Computed values

When a (10-11) slab of Ta₇Rh₆ [R-3m] (8.8 Å slab) is calculated with r²SCAN, the density of states N(E) averaged over approximately EF ± 0.2 eV is 1.065 states/eV per atom.
We ran r²SCAN on a (110) slab of HfPt₂ [I4/mmm] (12.1 Å slab) and found that its density of states N(E) averaged over approximately EF ± 0.2 eV is 0.367 states/eV per atom.
We ran GGA-PBEsol on a (101)-oriented film of YNi₂Cu₄ (thickness ≈ 8 Å, indices referred to the ordered cell, Au substituted for the outermost Cu) and found that its density of states N(E) averaged over approximately EF ± 0.2 eV is 0.664 states/eV per atom.
We ran HSE on a (001) slab of AgAl [Fd-3m] (10.0 Å slab) (remark: doubtful) and found that its density of states N(E) averaged over approximately EF ± 0.2 eV is 0.338 states/eV per atom.